Simulation summary

At the r²SCAN+rVV10 level, the reaction OMe* → H2C=O* + H* (ligand's decomposition on a metal; following MeOH → OMe* + H) on bare Mo(110) surface (1.12 nm² supercell) (remark: not checked against measurements) shows an E_rxn of 0.15 eV and a ΔE_r to the product at the lowest-energy site found of -0.34 eV. At the optB88-vdW//r²SCAN+rVV10 level, the reaction [C2H3O2]* + Ru(chd)(CO)3 → [C2H3O2]Ru(chd)(CO)2* + CO (Ru(chd)(CO)3 = tricarbonyl(1,3-cyclohexadiene)ruthenium) at a full inhibitor layer of acetic acid (bound by AcOH → C2H3O2* + ½ H2; 7.6 per nm²) on bare Ru(0001) surface (surface cell area 1.57 nm²) (remark: not checked against measurements) shows a reaction energy with the products still adsorbed, referenced to the separated reactants of 1.12 eV and a reaction energy from the separated reactants to the separated products of 1.31 eV. According to rev-vdW-DF2, the reaction Al(CH3)I* → AlI* + CH3* on Al/Sc-terminated Al3Sc(111) (remark: this method puts whole depositions too far uphill) has a ΔE_rxn (species adsorbed separately) of 0.40 eV. At the r²SCAN+rVV10 level, the etch step H(g) → H (on its neighbour Si), with the surface's Si-Si parted (the first reaction of H• near the Si-Si back bond of (*Si)2(*SiF)SiF) on Si(100)-(2×1) passivated with one F per dimer atom (two per dimer) (1.18 nm² supercell) (remark: not checked against measurements) shows a reaction energy ΔE_r from the isolated reactants to the product of -1.03 eV. According to rev-vdW-DF2, the reaction CH3NC* + O* → CH2NC* + OH* on the W(110) surface (remark: not checked against measurements) has a ΔE_rxn (species adsorbed separately) of 1.29 eV. According to optB88-vdW//r²SCAN+rVV10, the reaction [C6H4N3]* + MoO2Cl2 → Cl* + [C6H4N3]MoO2Cl at a full inhibitor layer of benzotriazole (bound by benzotriazole + OH* → C6H4N3* + H2O; 2.1 per nm²) on a-SiO2 (4.1 OH/nm²) (surface cell area 1.45 nm²) (remark: not checked against measurements; one patch of a glass that a learned potential made; the slab has a lower form) has a reaction energy with the products still adsorbed, referenced to the separated reactants of -0.32 eV and a reaction energy from the separated reactants to the separated products of 0.79 eV. According to optB88-vdW//rev-vdW-DF2, the reaction Si3H8* + Cl* → SiH3SiH2SiH2* + HCl* on the Ni/Si-terminated NiSi(111) surface (remark: not checked against measurements) has a ΔE_rxn (species adsorbed separately) of 0.78 eV. According to rev-vdW-DF2, loss of one H from AlH3(N(CH3)3)* to form AlH2(N(CH3)3)* and H* on copper (111) (remark: this method puts whole depositions too far uphill) has a ΔE_rxn (species adsorbed separately) of -0.12 eV. At the RPBE//rev-vdW-DF2 level, the reaction CH2C(O)CHC(CH2)O* + O* → CH2C(O)CHC(CH)O* + OH* on Rh(211) (remark: not checked against measurements) shows a ΔE_rxn (species adsorbed separately) of -0.03 eV.